First-principles data

uncovered Cu(111) compared with a SiOCH surrogate, methylated amorphous SiO2 carrying 2.8 Si-bound CH3 and 1.4 OH per nm², initial uptake of trichloro(cyclopentadienyl)hafnium with no inhibitor, precursor pressure of 10 Pa by transition-state theory on rev-vdW-DF2//r2SCAN+rVV10 (no better than guessing on published processes) (remark: this method missed its lab check on sticking probabilities; first steps on ideal surfaces, not a film's selectivity; one patch of a glass that a learned potential made; the limits are for a further step that takes 1 s or no time; the slab may have a lower form; this approach missed its lab check on selectivity) → lower bound on the orders of magnitude by which uptake is faster on Cu(111) than on SiOCH at 150 °C -6.9, lower bound on the orders of magnitude by which uptake is faster on Cu(111) than on SiOCH at 250 °C -7.8, lower bound on the orders of magnitude by which uptake is faster on Cu(111) than on SiOCH at 350 °C -8.5, upper limit of the common logarithm of the uptake rate on Cu(111) divided by that on SiOCH, 150 °C 2.6, upper limit of the common logarithm of the uptake rate on Cu(111) divided by that on SiOCH, 250 °C 2.7, upper limit of the common logarithm of the uptake rate on Cu(111) divided by that on SiOCH, 350 °C 2.4